PBE predicts that the hafnium titanium nitride HfTiN₂ (space group Pmmn, orthorhombic) has a bulk modulus K of 257 GPa.

MEAM (force field) predicts that CuNi3 (space group Pm-3m) has a bulk modulus K of 177 GPa.

SevenNet-l3i5 (machine-learned potential) gives the gallium aluminum indium antimonide Ga₄AlIn₃Sb₈ (space group R3m, rhombohedral) a bulk modulus K of 33 GPa.

PET-OMat-S+D3(BJ) (machine-learned potential) predicts that Bi₄AsTe₂Se₂Br (space group Cm, monoclinic) has a bulk modulus K of 30 GPa.

Stillinger-Weber (force field) gives Zn₇Hg₂S₃Te₆ (space group Cm, monoclinic) a bulk modulus K of 69 GPa.

PET-MAD-S 1.6 (machine-learned potential) gives GaAl₃SbAs₃ (space group Pm, monoclinic) a bulk modulus K of 63 GPa.

PET-MAD-S 1.6 (machine-learned potential) gives GaAl₄As₄Sb (space group R3m, rhombohedral) a bulk modulus K of 63 GPa.

PBEsol gives B2 RhAl a bulk modulus K of 213 GPa.

PET-OMAD-S (machine-learned potential) predicts that the scandium aluminum indium nitride Sc₄AlInN₆ (space group Cm, monoclinic) has a bulk modulus K of 202 GPa.

PBEsol predicts that Mg₂CdZnS₂O₂ (space group Pm, monoclinic) has a bulk modulus K of 81 GPa.

PBE predicts that intermetallic RhCo₂ (space group P3̄m1, trigonal) has a bulk modulus K of 216 GPa.

PET-OMat-S (machine-learned potential) predicts that the hafnium zirconium nitride Hf₃ZrN₄ (space group Imm2, orthorhombic) has a bulk modulus K of 238 GPa.

PET-OMAD-S (machine-learned potential) gives the titanium vanadium tungsten nitride TiVW₂N₂ (space group Imm2, orthorhombic) a bulk modulus K of 263 GPa.

MACE-MPA-0 (machine-learned potential) gives the manganese cobalt iridium germanide Mn₃CoIr₂Ge₆ (space group Cmmm, orthorhombic) a bulk modulus K of 139 GPa.

PBE gives Hf₂TiCN₂ (space group P3̄m1, trigonal) a bulk modulus K of 253 GPa.

PBE gives TiSiN₂O (space group P2₁, monoclinic) a bulk modulus K of 108 GPa.

MACE-MPA-0 (machine-learned potential) predicts that Al2Ga2PAs2Sb (space group Cm) has a bulk modulus K of 67 GPa.

PBEsol predicts that Ga4SbP3 (space group P-43m) has a bulk modulus K of 73 GPa.

PET-OMat-S (machine-learned potential) gives La2Zn6SnGe2 (space group Amm2) a bulk modulus K of 66 GPa.

PBEsol gives Si₃As₃N (space group P6₃/m, hexagonal) a bulk modulus K of 72 GPa.

PET-MAD-S 1.6 (machine-learned potential) predicts that Al4N3F3 (space group C2) has a bulk modulus K of 129 GPa.

GFN1-xTB (tight binding) gives SnSi5 (space group C2/m) a bulk modulus K of 81 GPa.

PBE gives intermetallic Fe₃Co₂Pt (space group P4/mmm, tetragonal) a bulk modulus K of 193 GPa.

MACE-MPA-0 (machine-learned potential) predicts that Cs6Cl5Br (space group Cmmm) has a bulk modulus K of 15 GPa.